Computed values

Compound  System  Theory  Wiberg bond index of the Al–N bond to the leaving group  Partial charge on the central Al from IAO population analysis [e]  Intrinsic atomic orbital (IAO) charge of the departing nitrogen [e]
intermediate in the aqueous HF/H3O⁺ etching of AlN, modelled as Al-N bond cleavage in the Al(NH2)2(NH3)-NHAl(NH2)2(NH3) cluster  3 further explicit waters, etchant at 1 mol/L, its parts already together, a path on which the metal first binds the new group; at this point: with the bond whole and a new group other than water on the metal  ωB97M-V/SMD//B3LYP-D4  0.42  1.43  -1.00